Calculated properties

In<sub>3</sub>AsP<sub>2</sub> [Cmc2<sub>1</sub>, no. 36] by GFN1-xTB (tight binding) → cell volume per atom 27.0 A^3/atom
magnesium zinc oxide MgZnO<sub>2</sub> [P3m1, no. 156], (11-20) slab, 6.5 Å film by LDA → ionization potential 6.07 eV
InSbTe<sub>3</sub>, two-dimensional structure by GGA-PBE → heat of formation -0.18 eV/atom
Co3Au [Pm-3m], (111) surface, 8.4 Å film by GGA-PBEsol → net magnetic moment μ 1.32 Bohr magnetons per atom